Relaxed structures from a DFT study of interstitial H near the interface of SiO2 on Si(001) (model 2)

They can include metastable forms and reference structures, such as a clean host or a free molecule. Learned potentials proposed many of the starting structures, and made any amorphous part.

A periodic cell (H7O84Si167, net moment 1 μB), relaxed in r2SCAN:
258
Lattice="12.1738 0 0 0 12.1738 0 0.0833 -0.0539 29.9199" pbc="T T T"
H 12.099 8.177 0.05
Si 9.078 6.952 0.262
Si 7.033 10.754 0.552
Si 4.096 5.247 0.678
O 7.859 7.955 0.65
Si 0.939 0.413 0.818
O 8.572 5.583 0.954
H 3.515 1.237 1.09
Si 10.058 3.02 1.096
O 3.858 6.801 1.052
Si 11.173 7.758 1.119
O 2.046 11.421 1.129
Si 4.901 1.759 1.22
Si 0.021 4.096 1.232
Si 10.915 11.648 1.255
O 2.985 9.103 1.87
Si 7.319 8.847 1.951
Si 6.141 0.057 2.22
Si 1.139 2.332 2.3
Si 8.733 4.588 2.255
Si 4.736 3.758 2.372
Si 3.542 7.657 2.415
Si 2.512 10.565 2.45
Si 9.919 1.155 2.475
Si 12.064 6.065 2.477
Si 10.994 9.666 2.472
Si 6.737 4.269 3.542
Si 5.589 8.003 3.504
Si 7.93 0.662 3.635
Si 9.031 9.19 3.624
Si 4.346 11.497 3.617
Si 2.96 3.002 3.686
Si 1.806 6.678 3.712
Si 10.275 5.46 3.829
Si 0.641 10.227 3.831
Si 11.645 1.813 3.874
Si 6.125 6.127 4.891
Si 3.679 1.163 4.981
Si 7.306 2.475 4.992
Si 9.646 7.352 5.049
Si 4.939 9.713 5.014
Si 8.491 10.995 5.018
Si 2.397 4.838 5.056
Si 0.049 12.108 5.133
Si 10.97 3.656 5.162
Si 1.222 8.433 5.173
Si 4.293 5.481 6.312
Si 1.894 0.564 6.423
Si 5.487 1.828 6.357
Si 9.11 3.032 6.428
Si 7.857 6.702 6.399
Si 11.505 7.886 6.443
Si 3.104 9.095 6.406
Si 6.704 10.361 6.405
Si 10.335 11.539 6.407
Si 0.618 4.268 6.489
Si 6.097 0.01 7.745
Si 4.882 3.661 7.722
Si 3.679 7.27 7.75
Si 9.738 1.194 7.764
Si 1.251 2.397 7.775
Si 8.502 4.873 7.764
Si 12.147 6.088 7.821
Si 7.281 8.53 7.765
Si 10.94 9.729 7.784
Si 2.482 10.92 7.777
Si 7.922 0.581 9.115
Si 11.583 1.777 9.119
Si 3.069 3.037 9.119
Si 6.689 4.249 9.128
Si 1.836 6.714 9.126
Si 5.466 7.917 9.132
Si 9.109 9.119 9.124
Si 0.621 10.333 9.117
Si 4.292 11.57 9.125
Si 10.32 5.459 9.154
Si 3.667 1.203 10.495
Si 7.29 2.388 10.467
Si 10.943 3.599 10.466
Si 2.445 4.872 10.461
Si 6.099 6.099 10.477
Si 9.728 7.315 10.491
Si 1.225 8.535 10.509
Si 4.873 9.755 10.492
Si 8.528 10.945 10.492
Si 12.194 12.133 10.513
Si 9.118 2.96 11.815
Si 0.601 4.248 11.79
Si 4.275 5.48 11.819
Si 6.698 10.367 11.845
Si 1.856 0.563 11.876
Si 5.484 1.792 11.869
Si 7.912 6.729 11.853
Si 11.544 7.939 11.856
Si 3.045 9.183 11.865
Si 10.363 11.503 11.872
Si 1.248 2.439 13.139
Si 8.502 4.823 13.094
Si 12.119 6.069 13.128
Si 3.688 7.331 13.142
Si 9.713 1.135 13.21
Si 4.904 3.658 13.181
Si 7.354 8.601 13.221
Si 10.979 9.719 13.322
Si 2.429 10.941 13.344
Si 6.035 12.126 13.266
Si 1.798 6.734 14.377
Si 11.596 1.798 14.453
Si 3.081 3.035 14.501
Si 6.742 4.269 14.532
Si 10.268 5.43 14.468
Si 5.519 7.953 14.508
Si 7.873 0.517 14.6
Si 9.143 9.157 14.707
Si 4.264 11.498 14.746
Si 0.598 10.344 14.762
Si 2.528 4.973 15.692
Si 10.961 3.603 15.784
Si 6.355 6.203 15.815
Si 7.399 2.442 15.852
Si 9.401 7.107 15.88
Si 12.149 0.141 16.014
Si 3.663 1.276 15.96
Si 1.152 8.346 15.968
Si 4.855 9.566 16.105
Si 8.495 10.981 16.153
O 7.864 6.656 16.456
Si 0.596 4.487 16.956
Si 4.217 6.033 17.013
Si 11.483 7.288 17.13
Si 10.1 0.278 17.249
Si 5.562 1.979 17.185
Si 9.347 2.602 17.188
Si 1.79 0.906 17.342
Si 3.205 8.22 17.267
Si 6.744 9.957 17.528
O 12.123 5.859 17.624
O 5.311 3.322 18.076
H 2.154 11.96 18.249
O 6.024 0.856 18.266
Si 1.451 2.994 18.502
O 11.326 8.092 18.536
O 9.135 3.373 18.672
Si 4.253 4.392 18.665
O 2.988 8.529 18.882
O 2.882 3.6 19.036
Si 6.022 11.603 19.003
O 9.874 10.17 19.198
Si 7.266 8.404 19.338
O 8.816 7.842 19.432
Si 10.478 11.659 19.401
O 6.251 7.117 19.517
Si 10.222 8.646 19.546
O 4.528 11.357 19.606
O 0.492 2.918 19.82
O 12.046 11.663 19.882
O 4.876 4.908 20.083
Si 8.934 3.181 20.258
O 7.049 11.704 20.267
Si 2.914 8.33 20.479
O 7.886 1.996 20.552
Si 5.329 6.357 20.612
H 7.042 9.203 20.568
O 9.639 0.087 20.663
O 2.327 0.015 20.807
O 1.418 7.921 20.934
Si 8.108 0.462 21.034
O 10.33 2.873 20.993
O 4.028 7.243 20.986
O 10.936 8.653 20.992
Si 3.653 11.255 20.951
O 8.304 4.488 21.061
Si 11.919 2.726 21.22
O 3.242 9.722 21.213
Si 0.753 12.079 21.184
Si 12.174 7.905 21.708
O 0.178 1.286 21.803
O 11.714 6.353 21.766
O 6.241 5.949 21.936
Si 7.225 4.71 22.219
O 4.562 11.698 22.209
O 0.128 3.827 22.334
O 0.668 10.944 22.309
H 7.921 0.335 22.483
O 6.584 3.34 22.751
Si 11.974 5.278 22.922
O 0.087 8.599 23.183
Si 12.213 10.178 23.564
O 8.005 5.288 23.712
Si 4.57 -0.043 23.753
O 4.915 1.534 23.761
O 1.053 5.814 23.762
O 10.706 10.744 23.777
O 10.647 5.301 23.869
Si 6.066 2.578 24.104
H 7.273 5.745 24.235
O 3.113 11.863 24.394
O 5.687 11.357 24.612
O 9.427 3.184 24.694
Si 9.4 4.78 24.678
O 8.197 10.641 24.741
O 7.276 1.81 24.863
O 3.274 5.36 24.949
O 0.94 10.454 24.889
O 5.457 3.742 25.027
O 5.802 6.276 25.003
O 6.349 8.848 24.956
Si 9.719 11.087 25.01
O 9.646 0.539 25.208
Si 1.671 5.447 25.193
Si 6.729 10.382 25.342
Si 8.787 1.884 25.456
Si 4.746 5.094 25.497
Si 2.366 10.947 25.491
O 1.04 3.998 25.595
Si 6.079 7.61 25.934
O 3.298 9.682 25.878
O 9.164 5.503 26.081
O 1.301 6.644 26.212
O 10.288 10.172 26.21
O 2.974 2.556 26.532
O 0.503 1.571 26.793
Si 1.419 2.931 26.771
O 7.399 7.295 26.806
O 4.809 7.854 26.881
O 2.16 11.752 26.874
O 8.78 2.243 27.019
O 6.684 10.524 26.966
O 4.715 5.14 27.101
H 3.641 2.552 27.228
Si 3.722 8.985 27.286
Si 8.268 6.044 27.352
O 12.019 8.518 27.485
Si 1.086 7.443 27.614
Si 11.12 9.887 27.563
Si 0.912 0.239 27.663
O 7.28 4.82 27.738
O 11.995 11.232 27.802
O 2.424 8.303 27.956
O 5.431 2.902 28.066
O 1.135 3.706 28.138
O 5.518 0.286 28.242
Si 5.748 4.493 28.16
O 4.452 10.024 28.293
Si 5.859 10.86 28.364
O 9.278 0.156 28.484
Si 8.882 1.724 28.546
O 9.184 6.563 28.562
O 0.903 6.279 28.733
O 10.001 9.798 28.747
Si 5.86 1.66 29.049
O 1.277 0.743 29.155
O 7.454 1.835 29.282
Si 1.302 4.788 29.314
O 9.882 2.663 29.39
O 5.477 5.131 29.6
Si 9.392 11.101 29.591
O 2.882 4.729 29.731

A periodic cell (H7O84Si167, charge -1), relaxed in r2SCAN:
258
Lattice="12.1738 0 0 0 12.1738 0 0.0833 -0.0539 29.9199" pbc="T T T"
H 12.136 8.172 0.061
Si 9.07 6.914 0.19
Si 7.039 10.721 0.533
Si 4.103 5.237 0.642
O 7.859 7.896 0.673
Si 0.943 0.392 0.824
O 8.627 5.54 0.927
H 3.564 1.223 1.114
O 3.859 6.783 1.06
Si 11.165 7.739 1.082
Si 4.953 1.749 1.209
Si 10.073 2.988 1.157
O 2.058 11.414 1.157
Si 0.028 4.088 1.25
Si 10.918 11.627 1.27
Si 7.328 8.823 1.937
O 3 9.092 1.894
Si 6.17 0.036 2.212
Si 1.147 2.322 2.306
Si 8.742 4.588 2.255
Si 4.754 3.753 2.35
Si 3.548 7.637 2.416
Si 9.939 1.121 2.52
Si 12.062 6.069 2.473
Si 11.004 9.636 2.469
Si 2.527 10.556 2.466
Si 6.74 4.275 3.54
Si 5.596 7.993 3.508
Si 9.039 9.181 3.624
Si 4.369 11.494 3.618
Si 7.936 0.65 3.651
Si 2.977 3.003 3.673
Si 1.803 6.676 3.713
Si 10.282 5.465 3.834
Si 0.645 10.214 3.834
Si 11.668 1.802 3.894
Si 6.134 6.126 4.905
Si 3.692 1.165 4.977
Si 7.315 2.478 4.994
Si 4.948 9.71 5.02
Si 8.499 10.985 5.028
Si 2.404 4.835 5.051
Si 9.646 7.353 5.058
Si 0.064 12.097 5.144
Si 10.982 3.655 5.163
Si 1.233 8.429 5.18
Si 4.296 5.485 6.316
Si 1.909 0.565 6.425
Si 5.495 1.835 6.357
Si 9.119 3.039 6.429
Si 7.861 6.708 6.414
Si 11.509 7.894 6.443
Si 3.113 9.099 6.413
Si 6.71 10.359 6.414
Si 10.343 11.54 6.412
Si 0.627 4.275 6.489
Si 6.102 0.017 7.746
Si 4.889 3.666 7.723
Si 9.745 1.199 7.766
Si 1.258 2.404 7.775
Si 8.509 4.879 7.77
Si 12.152 6.095 7.823
Si 3.687 7.278 7.757
Si 7.285 8.536 7.781
Si 10.945 9.734 7.793
Si 2.494 10.927 7.786
Si 7.926 0.596 9.117
Si 11.589 1.79 9.121
Si 3.073 3.05 9.121
Si 6.696 4.261 9.131
Si 1.838 6.726 9.131
Si 5.47 7.928 9.145
Si 9.113 9.132 9.137
Si 0.627 10.346 9.124
Si 4.299 11.585 9.133
Si 10.327 5.474 9.16
Si 3.671 1.221 10.502
Si 7.295 2.404 10.473
Si 10.95 3.612 10.468
Si 2.447 4.885 10.465
Si 6.109 6.111 10.485
Si 9.734 7.33 10.5
Si 1.23 8.55 10.516
Si 4.876 9.772 10.504
Si 8.531 10.962 10.501
Si 12.197 12.15 10.519
Si 9.122 2.983 11.82
Si 0.603 4.265 11.796
Si 4.28 5.498 11.82
Si 1.858 0.591 11.883
Si 5.489 1.813 11.874
Si 7.919 6.747 11.864
Si 11.548 7.961 11.865
Si 3.046 9.208 11.877
Si 6.7 10.39 11.855
Si 10.364 11.528 11.882
Si 8.504 4.843 13.107
Si 12.124 6.087 13.134
Si 3.696 7.353 13.14
Si 9.714 1.166 13.222
Si 1.245 2.462 13.157
Si 4.907 3.678 13.185
Si 7.36 8.623 13.227
Si 6.037 -0.02 13.273
Si 10.982 9.749 13.334
Si 2.429 10.974 13.356
Si 1.808 6.754 14.37
Si 11.592 1.826 14.477
Si 3.083 3.063 14.508
Si 6.739 4.293 14.542
Si 10.276 5.449 14.478
Si 5.522 7.984 14.51
Si 7.87 0.563 14.607
Si 9.137 9.204 14.717
Si 0.597 10.388 14.778
Si 4.265 11.534 14.755
Si 2.548 5.008 15.697
Si 10.961 3.628 15.812
Si 6.348 6.232 15.826
Si 7.39 2.478 15.878
Si 9.406 7.144 15.874
Si 1.173 8.378 15.946
Si 3.664 1.314 15.976
Si 12.142 0.184 16.054
Si 4.87 9.604 16.102
Si 8.492 11.041 16.16
O 7.871 6.681 16.426
Si 0.619 4.513 16.961
Si 4.218 6.064 17.04
Si 11.507 7.326 17.106
Si 5.55 2.025 17.229
Si 9.326 2.66 17.237
Si 10.089 0.324 17.289
Si 3.216 8.264 17.271
Si 1.796 0.963 17.371
Si 6.757 10.018 17.515
O 12.136 5.894 17.59
O 5.27 3.36 18.11
H 2.162 11.995 18.245
O 6.005 0.877 18.272
O 11.383 8.157 18.485
Si 1.457 3.059 18.556
O 9.073 3.447 18.665
Si 4.268 4.467 18.748
O 2.967 8.612 18.855
Si 5.997 11.626 19.027
O 2.871 3.692 19.102
O 6.187 7.235 19.246
Si 7.319 8.411 19.246
O 9.883 10.169 19.166
O 8.866 7.829 19.292
Si 10.462 11.656 19.437
Si 10.252 8.646 19.512
O 4.494 11.406 19.608
O 0.416 2.957 19.793
O 12.041 11.666 19.864
O 4.926 5.057 20.089
Si 8.776 3.236 20.275
O 7.033 11.656 20.274
O 7.873 1.902 20.368
Si 2.944 8.38 20.466
H 7.139 9.18 20.494
Si 5.492 6.515 20.571
O 9.625 0.026 20.711
O 2.295 0.099 20.797
O 4.136 7.385 20.912
O 1.458 7.895 20.9
O 10.977 8.635 20.946
Si 8.084 0.454 21.03
O 10.226 2.933 20.955
O 8.004 4.429 20.998
Si 3.614 11.324 20.962
Si 11.805 2.771 21.195
O 3.162 9.8 21.192
Si 0.721 12.13 21.177
O 0.078 1.318 21.748
O 6.6 6.35 21.697
Si 12.215 7.89 21.687
O 11.74 6.357 21.788
O 4.522 11.762 22.214
O 0.081 3.837 22.303
O 0.66 11.011 22.315
Si 7.043 4.754 22.369
H 7.884 0.364 22.475
H 5.58 4.653 22.669
O 7.092 3.042 22.912
Si 11.941 5.271 22.956
O 0.151 8.624 23.139
O 8.067 5.264 23.608
Si 12.236 10.189 23.552
Si 4.609 -0.014 23.774
O 5.034 1.525 23.836
O 1.069 5.751 23.771
O 10.719 10.699 23.793
O 10.681 5.279 23.937
Si 6.281 2.503 24.17
O 3.15 11.888 24.433
Si 9.278 4.77 24.539
O 5.696 11.293 24.58
O 9.445 3.15 24.683
O 8.224 10.64 24.786
O 3.249 5.081 24.941
O 5.566 6.341 24.921
O 0.971 10.457 24.875
O 6.368 8.831 24.97
Si 9.75 11.075 25.033
O 7.315 1.662 25.14
O 5.604 3.692 25.063
Si 1.678 5.33 25.185
O 9.744 0.512 25.253
Si 6.743 10.353 25.339
Si 4.779 5.015 25.409
Si 8.882 1.876 25.491
Si 2.394 10.943 25.491
O 0.986 3.921 25.636
Si 6.038 7.549 25.873
O 3.312 9.669 25.883
O 9.175 5.41 26.048
O 1.378 6.552 26.223
O 10.321 10.145 26.232
O 2.893 2.357 26.651
O 7.344 7.177 26.747
O 0.442 1.505 26.834
Si 1.368 2.859 26.8
O 4.854 7.873 26.932
O 2.154 11.706 26.895
O 4.731 5.102 27.041
O 6.674 10.523 26.974
O 9.006 2.257 27.061
H 3.641 2.684 27.163
Si 8.27 5.961 27.257
Si 3.735 8.964 27.286
O 12.032 8.45 27.48
Si 1.118 7.388 27.586
Si 11.145 9.826 27.57
Si 0.911 0.184 27.68
O 7.307 4.749 27.772
O 12.024 11.155 27.88
O 2.432 8.274 27.953
O 5.4 2.89 28.079
Si 5.755 4.481 28.107
O 1.103 3.651 28.173
O 5.498 0.264 28.28
O 4.424 10.023 28.319
Si 5.835 10.84 28.345
O 9.308 0.122 28.513
Si 8.94 1.703 28.549
O 9.146 6.542 28.51
O 0.909 6.252 28.744
O 10.023 9.744 28.771
Si 5.882 1.655 29.017
O 1.279 0.71 29.175
O 7.479 1.812 29.226
Si 1.291 4.76 29.307
O 9.906 2.6 29.481
O 5.458 5.13 29.556
Si 9.411 11.057 29.586
O 2.864 4.697 29.76

A periodic cell (H7O84Si167, charge -1), relaxed in r2SCAN:
258
Lattice="12.1738 0 0 0 12.1738 0 0.0833 -0.0539 29.9199" pbc="T T T"
H 12.136 8.168 0.076
Si 9.082 6.952 0.232
Si 7.021 10.745 0.508
O 7.877 7.969 0.647
Si 4.097 5.224 0.664
Si 0.938 0.4 0.819
O 8.572 5.625 1.012
Si 10.026 3.015 1.074
O 3.836 6.773 1.062
Si 11.171 7.754 1.108
H 3.505 1.222 1.192
Si 4.893 1.752 1.239
Si 0.007 4.097 1.191
O 2.041 11.412 1.161
Si 10.91 11.635 1.258
Si 7.319 8.856 1.923
O 2.976 9.083 1.903
Si 6.146 0.039 2.202
Si 1.118 2.337 2.289
Si 8.722 4.587 2.26
Si 4.722 3.751 2.384
Si 3.533 7.629 2.415
Si 9.911 1.149 2.47
Si 12.047 6.051 2.469
Si 10.995 9.653 2.477
Si 2.511 10.551 2.467
Si 5.589 7.988 3.497
Si 7.922 0.65 3.63
Si 6.723 4.258 3.551
Si 9.027 9.181 3.622
Si 4.357 11.485 3.616
Si 2.94 2.997 3.685
Si 1.788 6.66 3.712
Si 10.274 5.443 3.839
Si 0.633 10.215 3.841
Si 11.635 1.808 3.868
Si 6.12 6.119 4.902
Si 3.666 1.151 4.976
Si 7.299 2.461 4.997
Si 9.632 7.342 5.048
Si 4.933 9.697 5.014
Si 8.485 10.986 5.018
Si 2.383 4.826 5.063
Si 0.04 12.104 5.13
Si 10.968 3.641 5.171
Si 1.215 8.417 5.175
Si 4.283 5.471 6.316
Si 1.885 0.555 6.423
Si 5.475 1.817 6.354
Si 9.102 3.022 6.433
Si 7.848 6.695 6.409
Si 11.492 7.878 6.439
Si 3.097 9.082 6.408
Si 6.696 10.349 6.405
Si 10.327 11.533 6.406
Si 0.61 4.26 6.499
Si 6.084 -0.001 7.743
Si 4.874 3.649 7.722
Si 9.729 1.183 7.77
Si 1.244 2.388 7.781
Si 8.491 4.864 7.77
Si 12.132 6.081 7.827
Si 3.671 7.262 7.754
Si 7.271 8.523 7.774
Si 10.929 9.721 7.786
Si 2.474 10.909 7.778
Si 7.91 0.574 9.118
Si 11.575 1.769 9.126
Si 3.06 3.03 9.125
Si 6.679 4.24 9.133
Si 1.823 6.707 9.13
Si 5.457 7.909 9.14
Si 9.099 9.113 9.132
Si 0.612 10.324 9.121
Si 4.281 11.562 9.127
Si 10.308 5.453 9.163
Si 3.659 1.195 10.501
Si 7.28 2.381 10.474
Si 10.934 3.591 10.472
Si 2.432 4.866 10.466
Si 6.091 6.091 10.485
Si 9.716 7.31 10.5
Si 1.215 8.528 10.516
Si 4.86 9.748 10.499
Si 8.516 10.938 10.5
Si 12.186 12.125 10.519
Si 9.108 2.953 11.823
Si 0.591 4.242 11.797
Si 4.264 5.476 11.825
Si 1.849 0.559 11.884
Si 5.475 1.784 11.876
Si 7.9 6.723 11.863
Si 11.534 7.932 11.864
Si 3.033 9.18 11.876
Si 6.685 10.36 11.852
Si 10.353 11.496 11.88
Si 8.491 4.817 13.105
Si 12.112 6.062 13.139
Si 9.703 1.129 13.22
Si 1.238 2.434 13.15
Si 4.892 3.651 13.184
Si 3.677 7.329 13.151
Si 7.339 8.593 13.231
Si 10.968 9.715 13.334
Si 6.021 12.119 13.274
Si 2.42 10.94 13.36
Si 1.79 6.729 14.387
Si 11.588 1.789 14.464
Si 3.07 3.033 14.51
Si 6.728 4.261 14.538
Si 10.262 5.419 14.478
Si 5.504 7.955 14.524
Si 7.859 0.51 14.604
Si 9.123 9.159 14.716
Si 0.587 10.343 14.777
Si 4.254 11.497 14.764
Si 2.531 4.976 15.703
Si 10.959 3.592 15.794
Si 6.338 6.196 15.827
Si 7.383 2.433 15.858
Si 9.391 7.106 15.883
Si 12.138 0.14 16.034
Si 3.652 1.281 15.977
Si 1.146 8.342 15.976
Si 4.846 9.565 16.131
Si 8.475 10.981 16.167
O 7.856 6.645 16.443
Si 0.601 4.476 16.965
Si 4.209 6.028 17.043
Si 11.476 7.285 17.141
Si 5.551 1.985 17.214
Si 9.33 2.592 17.194
Si 10.087 0.268 17.262
Si 3.191 8.217 17.303
Si 1.782 0.91 17.365
O 12.113 5.85 17.608
Si 6.737 9.963 17.552
O 5.306 3.334 18.089
H 2.157 11.949 18.246
O 6.005 0.847 18.271
Si 1.449 3.002 18.537
O 11.331 8.088 18.536
O 9.088 3.356 18.646
Si 4.263 4.404 18.72
O 2.95 8.516 18.901
Si 6.007 11.604 19.039
O 2.884 3.606 19.052
O 9.898 10.163 19.193
Si 7.276 8.393 19.347
O 8.829 7.842 19.413
Si 10.477 11.657 19.423
O 6.226 7.14 19.452
Si 10.236 8.641 19.568
O 4.518 11.363 19.639
O 0.46 2.941 19.817
O 12.053 11.696 19.855
O 4.88 4.949 20.109
Si 8.861 3.208 20.253
O 7.059 11.687 20.271
O 7.858 1.974 20.53
Si 2.906 8.323 20.516
Si 5.384 6.391 20.647
H 7.059 9.196 20.57
O 9.633 0.076 20.672
O 2.325 0.046 20.813
O 10.281 2.874 20.943
O 8.203 4.509 20.947
O 4.064 7.279 20.983
O 1.418 7.882 20.97
O 10.962 8.65 20.998
Si 3.641 11.27 20.997
Si 8.101 0.464 21.054
Si 11.86 2.749 21.219
O 3.194 9.741 21.21
Si 0.746 12.106 21.182
O 0.142 1.304 21.779
Si 12.177 7.899 21.767
O 6.358 6.084 21.901
O 11.677 6.369 21.863
O 0.064 3.841 22.321
Si 7.351 4.854 22.309
O 0.646 10.956 22.279
O 4.55 11.685 22.252
H 7.917 0.335 22.499
O 6.524 3.541 22.776
Si 12.006 5.278 23.001
O 0.105 8.639 23.212
O 8.358 5.226 23.51
O 4.93 1.647 23.612
Si 12.22 10.224 23.577
O 1.204 5.743 23.689
Si 4.598 0.081 23.768
O 10.716 10.787 23.785
Si 6.054 2.699 24.082
O 10.874 5.306 24.134
O 3.149 11.978 24.436
Si 9.432 4.833 24.658
H 7.639 7.51 24.709
O 8.213 10.649 24.735
O 5.771 11.634 24.662
O 7.309 1.913 24.765
O 9.542 3.215 24.802
O 5.774 6.189 24.866
O 0.969 10.543 24.867
O 6.079 9.122 25.003
Si 9.718 11.12 25.021
O 3.267 5.321 25.086
O 9.633 0.568 25.22
O 5.356 3.666 25.151
Si 1.679 5.389 25.183
Si 6.719 10.521 25.346
Si 8.787 1.939 25.437
Si 4.788 5.137 25.537
Si 2.417 10.98 25.481
O 1.077 3.915 25.559
Si 6.4 7.579 25.568
O 3.323 9.692 25.762
O 9.139 5.52 26.088
O 1.158 6.558 26.175
O 10.334 10.219 26.22
O 4.9 7.722 26.565
O 2.924 2.342 26.725
O 0.487 1.538 26.824
Si 1.409 2.892 26.775
O 2.184 11.715 26.902
O 8.66 2.189 27.03
H 3.698 2.819 27.04
O 7.285 7.279 26.987
Si 3.879 8.823 27.036
O 6.813 10.754 26.976
O 4.76 5.117 27.159
Si 8.252 6.064 27.339
Si 1.143 7.429 27.541
O 12.085 8.532 27.494
Si 11.163 9.883 27.557
Si 0.947 0.216 27.677
O 7.361 4.779 27.84
O 2.541 8.204 27.758
O 12.029 11.217 27.874
O 5.491 2.89 28.104
O 1.092 3.746 28.101
O 4.565 9.869 28.119
Si 5.817 4.489 28.18
O 5.353 0.235 28.338
Si 5.844 10.84 28.292
O 9.352 0.146 28.495
Si 8.828 1.678 28.534
O 9.222 6.54 28.572
O 0.977 6.322 28.747
O 10.038 9.771 28.752
Si 5.815 1.616 29.05
O 1.297 0.74 29.18
O 7.419 1.643 29.322
Si 1.312 4.81 29.273
O 9.783 2.663 29.399
O 5.501 5.084 29.65
Si 9.41 11.073 29.564
O 2.874 4.68 29.754
